Crystal  System  Method  Remark  EB(O 1s) (adsorbate-free surface E_vac = 0, calibrated to one experimental line) [eV]  ΔEB(O 1s) relative to the substrate line [eV]
amorphous SiO2 surface with OH at an areal density of 4.1 nm⁻²  surface O atom (bonded to Si, and to Zr of the adsorbate; 0.4 Å below the adsorbate-free surface's top heavy atom; one of 2 alike) beside the adsorbed product of the step O-H* + O-Zr(NEtMe)3* → (O)2Zr(NEtMe)2* + HNEtMe (earlier: Zr(NEtMe)4 binds at O-H and loses NEtMe as HNEtMe), surface coverage 0.69 nm⁻²  HSE06 ΔSCF on r²SCAN+rVV10 geometries  its lab check passed, but had no case like this; one small patch, and a learned potential made the glass; the surface is metastable, as it has a lower form; the product may have lower forms  536.64  -1.53